First-principles data

PdAu7Ag4 (space group P-1, no. 2), neutral Au vacancy (site 2 of 4), pure-element reservoirs, 24-atom supercell by GGA-PBEsol => formation energy 1.0 eV
(100)-oriented SrZn3 surface (space group C2/m, no. 12), slab thickness = 10.6 Å by HSE => work function 2.8 eV